First-principles data

compound	space group	case	method	nearest-neighbour La–Se distance, charge state +1 [Å]	off-centre displacement of the La atom at charge +1 [Å]	nearest-neighbour La–Se distance, charge state 0 [Å]	off-centre displacement of the La atom at charge 0 [Å]	nearest-neighbour La–Se distance, charge state -1 [Å]	off-centre displacement of the La atom at charge -1 [Å]
cristobalite-like germanium diselenide	I-42d, no. 122	substitutional lanthanum impurity at the germanium site (LaGe)	r²SCAN+rVV10	2.84	2.21	2.82	1.65	2.82	1.18